Simulation summary

crystal	case	functional	remark	result
CH3OH* → CH3* + OH* on Mo(111)	-	optB88-vdW//rev-vdW-DF2	not checked against measurements	reaction energy (each species adsorbed separately) -1.53 eV
bare Ru(0001) slab	reaction IMe → C5H7N2* + H* (by C-H scission; IMe = 1,3-dimethylimidazol-2-ylidene), 1.01 nm² periodic slab model	optB88-vdW//r²SCAN+rVV10	not checked against measurements	reaction energy (from the separated reactants to the adsorbed products, with the surface annealed) -2.88 eV
reaction Cu(P(CH3)3)(acac)* + H* → Cu(P(CH3)3)* + Hacac* on Cu(111)	Hacac: acetylacetone (enol), acac: acetylacetonate	rev-vdW-DF2	this method puts whole depositions too far uphill	reaction energy (each species adsorbed separately) 0.24 eV
amorphous SiO2 surface bearing 4.1 OH groups per nm²	reaction [C4H7O2]* + HfCl4 → Cl* + [C4H7O2]HfCl3 at a full inhibitor layer of butanoic acid (bound by nPrCOOH + OH* → C4H7O2* + H2O; 3.4 per nm²), 1.45 nm² periodic slab model	rev-vdW-DF2//r²SCAN+rVV10	not checked against measurements; one patch of a glass that a learned potential made; the slab has a lower form	reaction energy (from the separated reactants to the adsorbed products) -1.05 eV